{"compound": "CHOH on Rh(100)", "method": "rev-vdW-DF2", "shortest bond from adsorbate C to surface Rh [Å]": 2.06, "C-H bond length within the adsorbate [Å]": 1.10, "C-O bond length within the adsorbate [Å]": 1.35, "O-H bond length within the adsorbate [Å]": 0.99}